First-principles data

Within r2SCAN meta-GGA, IrPt (Pm-3m) is found to have a near-Fermi-level density of states (DOS, window half-width ≈ 0.2 eV) of 1.399 states/eV per atom.